When WOCl3 (space group Immm) is calculated with r2SCAN, the volume is 24 Å³ per atom.
We ran r²SCAN+rVV10 on antifluorite K2Te and found that its formation energy is -1.2 eV per atom.
Experimentally, ScNiSi3 (Amm2) has a density of 4.09 g/cm³ (measured density). We ran r2SCAN on ScNiSi3 (space group Cmmm) and found that its density is 4.14 g/cm³, its energy above competing phases is -22 meV/atom, its cohesive energy is 5.18 eV/atom and its states at Fermi level is 0.24 per eV per atom.
We ran r2SCAN on LiCaCd (space group Cmcm) and found that its share of sunlight that a flat surface absorbs is 23 %, its plasmonic quality −ε1/ε2 at 633 nm is 1.63, its reflectance at 633 nm is 77 %, its transmittance of daylight through a film 10 nm thick is 47 %, its contrast of the reflectance between polarisations at 633 nm is 3 points and its ratio of the second-greatest to the greatest of the three principal plasma energies is 0.85.
When Ca2Lu5As5 (space group I4/mmm) is calculated with r2SCAN, the volume is 27 Å³ per atom.
When BaCN2 (space group R-3m) is calculated with HSE06, the volume is 20 Å³ per atom.
When NaC8 (space group R3m) is calculated with r²SCAN+rVV10, the formation energy is 0.0 eV per atom.
When TeCl (space group C2/m) is calculated with r²SCAN+D4, the volume is 30 Å³ per atom.